DFT results

With PBEsol on r²SCAN geometries, we obtain for Sn substituting for Ru at the (10-11) coherent twin boundary in hexagonal Ru (ruthenium metal) (P6_3/mmc) (remark: not checked against measurements) a segregation energy E_seg at the fault-plane site with the smaller atomic volume, negative if segregation is favourable of -0.192 eV and a ΔE_seg (most favorable site near the fault, negative = segregation favored) of -0.197 eV.

With PBEsol on rescaled r²SCAN geometries (VASP), we obtain for substitutional Ti on the Si site at the (6,2) double Shockley stacking fault on the (0001) plane in hexagonal SiC (carborundum) (P6_3mc) (4H, Zhdanov sequence towards the Si face, q = 0) (remark: not checked against measurements) an E_seg (site nearest the SF plane vs. bulk k site, negative = bound) of 0.059 eV and a segregation energy E_seg from the bulk cubic (k) site to the most favourable site near the fault (negative for binding) of 0.055 eV.